Computed values

compound, symmetry, system, functional, atomic volume [A^3/atom]
Ta3W2Mo, Cmmm, +0.5% biaxial strain in the (100) plane, PBEsol, 16.5